With DFT (LDA), we obtain for tungsten on the silicon site (4-fold site) in hexagonal Pt2Si3 (P63/mmc) (1 out of 18) (remark: doubtful: it includes the strain energy of another functional's geometry) a substitutional energy of 2.70 eV.

Calculations on Zn substituting for Al (site 3 of 4) in CdAl4As4S (R3m) (1 in 16) with DFT-r2SCAN yield a substitutional energy of 1.53 eV.

Calculations on scandium on the titanium site in A15 Ti3Ir (1 out of 24) with DFT-r2SCAN yield a substitutional energy of 0.69 eV.

Calculations on arsenic on the tin site in a sheet of TiNiSnS3 (1 out of 6) with DFT-HSE06 (remark: doubtful: it includes the strain energy of another functional's geometry) yield a substitutional energy of -0.21 eV.